L12 Ni3Pt (Pm-3m) (+0.75% biaxial strain in the (001) plane) was studied in DFT-PBE, where its cell volume per atom equals 12.3 Å3/atom.